crystal  system  functional  La-I distance (center to ligand) [Å]  I-La-I angle [degrees]
gaseous LaI2  name: lanthanum diiodide  ωB97X-D3(BJ)  2.862  117